Calculated properties

| Crystal | System | Method | Remark | Reaction energy per pair of surface charges added to the bare film, consuming HF and releasing H2O (negative = favorable) [eV] |
|---|---|---|---|---|
| unsupported 8-cation-layer (101) slab cleaved from ferroelectric o-Hf0.5Zr0.5O2 (Pca21) | c is the polar axis, cation planes alternate between Hf and Zr, per 1×2 cell of 74 Å²: 1 × F⁻ addition on the positive surface, 1 × O-to-F exchange on the negative surface | LDA on r²SCAN+rVV10 geometries | not checked against measurements; includes the effect of the field from its faces' net charge; the bare film is only metastable | -4.634 |